Calculated properties

TlC₃H₂Se (P1̄) by r²SCAN -> calculated least direct gap with spin-orbit coupling 1.46 eV
Cs3Pb2SnCl9 (P-3m1) by r2SCAN+rVV10 -> calculated least direct gap with spin-orbit coupling 0.75 eV
TlBi2NpO8 (C2/m) by r²SCAN -> calculated least direct gap with spin-orbit coupling 0.18 eV
Cs5I3Br2 (C2/m) by r2SCAN+rVV10 -> calculated least direct gap with spin-orbit coupling 4.09 eV